Calculations on an individual Ti atom on the (100) surface of Rh with r2SCAN+rVV10 (remark: the program warned about an electronic state) yield a shortest distance to an Rh atom at the most stable adsorption site of 2.38 Å, a zad − z_top(clean) at the lowest-energy site of 1.49 Å, a Bader charge at the preferred adsorption site of 1.29 e and an abs(μ_spin) on the adatom (Hirshfeld, lowest site) of 0.00 μ_B.